Simulation summary

Compound  Space group  Method  Mean distance from Nb to its 12 nearest neighbours [Å]
TaNbB4  Immm  PBE  2.445
W6NbTaSi6Ge2  Fmm2  PBEsol  2.799